| Compound | Case | Functional | Remark | Conduction band offset between the metal Fermi level and the oxide, E_CBM − E_F [eV] |
|---|---|---|---|---|
| amorphous Al2O3 layer between Ru(0001) electrodes | interface 2 | r2SCAN | one small model of the interface; the same calculation in HSE06 failed its lab check | 1.63 |
| amorphous Ta2O5 layer between TiN(001) electrodes | interface 2 | r2SCAN | one small model of the interface; the same calculation in HSE06 failed its lab check | 0.62 |